First-principles data

* Bi2O3 (No. 60), temperature: 300: Boltzmann equation in r2SCAN isotropic average of the lattice thermal conductivity tensor at 300 K (Boltzmann transport, r2SCAN meta-GGA) 2.55 W/mK, r2SCAN BTE phonon thermal conductivity κ_ph in the direction of poorest heat conduction at 300 K 1.40 W/mK, κ_L anisotropy (max/min) at 300 K from the r²SCAN phonon BTE 2.33, mean fractional phonon linewidth at T = 300 K from r²SCAN Boltzmann transport calculations 3.51 %, r2SCAN BTE coherent share of κ_lat at 300 K 12.72 %
* KGaTe2 (No. 140), temperature: 300: Boltzmann equation in r2SCAN isotropic average of the lattice thermal conductivity tensor at 300 K (Boltzmann transport, r2SCAN meta-GGA) 1.73 W/mK, r2SCAN BTE phonon thermal conductivity κ_ph in the direction of poorest heat conduction at 300 K 0.86 W/mK, κ_L anisotropy (max/min) at 300 K from the r²SCAN phonon BTE 4.02, mean fractional phonon linewidth at T = 300 K from r²SCAN Boltzmann transport calculations 2.20 %, r2SCAN BTE coherent share of κ_lat at 300 K 4.00 %
* InGaAs2 (No. 122), temperature: 300: Boltzmann equation in r2SCAN+rVV10 isotropic average of the lattice thermal conductivity tensor at 300 K (Boltzmann transport, r2SCAN meta-GGA) 16.62 W/mK, r2SCAN BTE phonon thermal conductivity κ_ph in the direction of poorest heat conduction at 300 K 15.42 W/mK, κ_L anisotropy (max/min) at 300 K from the r²SCAN phonon BTE 1.12, mean fractional phonon linewidth at T = 300 K from r²SCAN Boltzmann transport calculations 0.80 %, r2SCAN BTE coherent share of κ_lat at 300 K 1.00 % [experiment: In0.5Ga0.5As (alloy, F-43m): thermal conductivity = 0.05 W/(cm K), or 5 W/(m K) (polycrystal, lattice part, minimum of the alloy series)]
* TlSc8Se3S9 (No. 164), temperature: 300: Boltzmann equation in r2SCAN (remark: without scattering by electrons; metallic, and in good metals electrons carry most of the heat; the lattice part leaves out scattering by electrons, so may be too high) isotropic average of the lattice thermal conductivity tensor at 300 K (Boltzmann transport, r2SCAN meta-GGA) 1.73 W/mK, r2SCAN BTE phonon thermal conductivity κ_ph in the direction of poorest heat conduction at 300 K 0.32 W/mK, κ_L anisotropy (max/min) at 300 K from the r²SCAN phonon BTE 7.72